Compound; Case; Method; Remark; ¹¹⁵In quadrupole coupling C_Q (eQV_zz/h) [MHz]; Quadrupolar asymmetry
amorphous InGaZnO4 with a low mass density of 5.24 g cm⁻³; "In atom (bonded to 5 O; 3.80 Å from the defect) at an O vacancy (charge +2; the missing O was bonded to 2 In and 2 Zn; nearest metals In at 2.4 Å, Zn at 2.4 Å, Zn at 2.5 Å, In at 2.7 Å and Ga at 3.4 Å)"; DFT-r2SCAN; "such values missed their lab check, which had only other elements; a learned potential made the glass"; 114; 0.75